Calculations on a pair of neutral K and Mn atoms in vacuum (lowest potential curve found, separated-atom asymptote set to zero) with scalar-relativistic MP2 (remark: not checked against measurements; less sure, as one determinant describes the pair poorly) yield an energy relative to the separated atoms at R = 2 Å of 3.779 eV and an energy relative to the separated atoms at R = 2.2 Å of 2.725 eV.
With scalar-relativistic CCSD(T), we obtain for an isolated pair of neutral F and Hg atoms (lowest electronic state found, relative to the separate atoms) (remark: not checked against measurements) an energy relative to the separated atoms at R = 2 Å of -1.317 eV.
Calculations on an isolated pair of neutral Ca and Ni atoms (lowest electronic state found, relative to the separate atoms) with scalar-relativistic LDA (remark: not checked against measurements) yield an energy relative to the separated atoms at R = 1.1 Å of 34.24 eV, an energy relative to the separated atoms at R = 1.2 Å of 18.90 eV, an energy relative to the separated atoms at R = 1.3 Å of 9.426 eV, an energy relative to the separated atoms at R = 1.4 Å of 3.739 eV, an energy relative to the separated atoms at R = 1.5 Å of 0.424 eV and an energy relative to the separated atoms at R = 1.6 Å of -1.457 eV.
With scalar-relativistic CCSD(T), we obtain for a pair of neutral Be and Lu atoms in vacuum (lowest potential curve found, separated-atom asymptote set to zero) (remark: not checked against measurements) an energy relative to the separated atoms at R = 1 Å of 39.52 eV, an energy relative to the separated atoms at R = 1.1 Å of 25.87 eV, an energy relative to the separated atoms at R = 1.2 Å of 17.46 eV, an energy relative to the separated atoms at R = 1.8 Å of 2.595 eV, an energy relative to the separated atoms at R = 2 Å of 1.092 eV and an energy relative to the separated atoms at R = 2.2 Å of 0.366 eV.
With scalar-relativistic ωB97M-V, we obtain for a pair of neutral Si and Bi atoms in vacuum (lowest potential curve found, separated-atom asymptote set to zero) (remark: not checked against measurements; lacks spin-orbit coupling, which matters here) an energy relative to the separated atoms at R = 1.6 Å of 10.66 eV, an energy relative to the separated atoms at R = 1.8 Å of 2.666 eV, an energy relative to the separated atoms at R = 2 Å of -0.859 eV and an energy relative to the separated atoms at R = 2.2 Å of -2.084 eV.
Calculations on an isolated pair of neutral Ne atoms (lowest electronic state found, relative to the separate atoms) with scalar-relativistic ωB97M-V (remark: the same calculation in r2SCAN missed its lab check on noble gases' repulsion below 80 eV) yield an energy relative to the separated atoms at R = 1.4 Å of 6.004 eV, an energy relative to the separated atoms at R = 1.5 Å of 3.778 eV, an energy relative to the separated atoms at R = 1.6 Å of 2.372 eV, an energy relative to the separated atoms at R = 1.8 Å of 0.926 eV, an energy relative to the separated atoms at R = 2 Å of 0.352 eV and an energy relative to the separated atoms at R = 2.2 Å of 0.128 eV.
With scalar-relativistic PBE0, we obtain for a pair of neutral Sn and Xe atoms in vacuum (lowest potential curve found, separated-atom asymptote set to zero) (remark: not checked against measurements) an energy relative to the separated atoms at R = 0.35 Å of 9741.7 eV, an energy relative to the separated atoms at R = 0.4 Å of 6828.9 eV, an energy relative to the separated atoms at R = 0.45 Å of 4935.7 eV, an energy relative to the separated atoms at R = 0.5 Å of 3650.5 eV, an energy relative to the separated atoms at R = 0.6 Å of 2056.5 eV and an energy relative to the separated atoms at R = 0.7 Å of 1217.6 eV.
Calculations on a pair of neutral Cu and Ir atoms in vacuum (lowest potential curve found, separated-atom asymptote set to zero) with scalar-relativistic MP2 (remark: not checked against measurements) yield an energy relative to the separated atoms at R = 0.9 Å of 258.4 eV.
With scalar-relativistic PBE0, we obtain for an isolated pair of neutral Ga and Zr atoms (lowest electronic state found, relative to the separate atoms) (remark: not checked against measurements) an energy relative to the separated atoms at R = 2.2 Å of -0.985 eV and an energy relative to the separated atoms at R = 2.4 Å of -1.751 eV.
Calculations on a pair of neutral Ni and Se atoms in vacuum (lowest potential curve found, separated-atom asymptote set to zero) with scalar-relativistic r2SCAN (remark: not checked against measurements) yield an energy relative to the separated atoms at R = 0.6 Å of 835.3 eV, an energy relative to the separated atoms at R = 0.7 Å of 482.6 eV, an energy relative to the separated atoms at R = 0.8 Å of 284.0 eV, an energy relative to the separated atoms at R = 0.9 Å of 164.5 eV, an energy relative to the separated atoms at R = 1 Å of 96.81 eV and an energy relative to the separated atoms at R = 1.1 Å of 57.90 eV.
Calculations on an isolated pair of neutral V and Zr atoms (lowest electronic state found, relative to the separate atoms) with scalar-relativistic PBE0 (remark: not checked against measurements) yield an energy relative to the separated atoms at R = 1.2 Å of 38.28 eV, an energy relative to the separated atoms at R = 1.3 Å of 21.89 eV, an energy relative to the separated atoms at R = 1.4 Å of 11.73 eV, an energy relative to the separated atoms at R = 1.5 Å of 5.540 eV, an energy relative to the separated atoms at R = 1.6 Å of 1.720 eV and an energy relative to the separated atoms at R = 1.8 Å of -1.309 eV.
Calculations on a pair of neutral N and Os atoms in vacuum (lowest potential curve found, separated-atom asymptote set to zero) with scalar-relativistic ωB97M-V (remark: not checked against measurements) yield an energy relative to the separated atoms at R = 0.5 Å of 795.4 eV, an energy relative to the separated atoms at R = 0.6 Å of 436.8 eV and an energy relative to the separated atoms at R = 0.7 Å of 241.5 eV.
With scalar-relativistic PBE0, we obtain for a pair of neutral Be and Cd atoms in vacuum (lowest potential curve found, separated-atom asymptote set to zero) (remark: not checked against measurements) an energy relative to the separated atoms at R = 2.6 Å of -0.042 eV.
Calculations on a pair of neutral S and Te atoms in vacuum (lowest potential curve found, separated-atom asymptote set to zero) with scalar-relativistic CCSD(T) (remark: not checked against measurements) yield an energy relative to the separated atoms at R = 1.6 Å of 8.910 eV, an energy relative to the separated atoms at R = 1.8 Å of 0.665 eV, an energy relative to the separated atoms at R = 2 Å of -2.515 eV and an energy relative to the separated atoms at R = 2.2 Å of -3.339 eV.
With scalar-relativistic r2SCAN, we obtain for a pair of neutral O and Os atoms in vacuum (lowest potential curve found, separated-atom asymptote set to zero) (remark: not checked against measurements) an energy relative to the separated atoms at R = 0.2 Å of 9487.7 eV, an energy relative to the separated atoms at R = 0.25 Å of 5829.4 eV, an energy relative to the separated atoms at R = 0.3 Å of 3778.2 eV, an energy relative to the separated atoms at R = 0.35 Å of 2517.5 eV, an energy relative to the separated atoms at R = 0.4 Å of 1734.7 eV and an energy relative to the separated atoms at R = 0.45 Å of 1233.2 eV.
With scalar-relativistic PBE0, we obtain for a pair of neutral Al and K atoms in vacuum (lowest potential curve found, separated-atom asymptote set to zero) (remark: not checked against measurements) an energy relative to the separated atoms at R = 0.125 Å of 12265.0 eV, an energy relative to the separated atoms at R = 0.15 Å of 8945.1 eV, an energy relative to the separated atoms at R = 0.2 Å of 5159.9 eV, an energy relative to the separated atoms at R = 0.25 Å of 3241.4 eV, an energy relative to the separated atoms at R = 0.3 Å of 2196.0 eV and an energy relative to the separated atoms at R = 0.35 Å of 1586.7 eV.